Computed values

Task: estimate the RPBE molecular dynamics result for one impact of a neutral 25 eV Ar atom on Cu(100) without adsorbates (normal incidence, impact parameters 0.95 Å and 1.75 Å to two topmost Cu atoms, T = 0 K) (remark: not checked against measurements; one trajectory, not a mean).
Answer: kinetic energy of the reflected Ar 3.57 eV and share of its energy that the reflected Ar keeps 14.3 %

Task: estimate the r²SCAN molecular dynamics result for one impact of a neutral 25 eV Ar atom on TiN(111), with a full layer of NH in the places of the next N (incident along the normal, on a line that passes 1.44 Å from H 1.0 Å above the top and 1.54 Å from H 1.0 Å above the top, slab at 0 K) (remark: not checked against measurements; one trajectory, not a mean).
Answer: kinetic energy of the reflected Ar 3.77 eV, share of its energy that the reflected Ar keeps 15.1 %, exit angle of the reflected Ar (from the normal) 10 degrees and scattering angle of the reflected Ar (from its incident direction) 170 degrees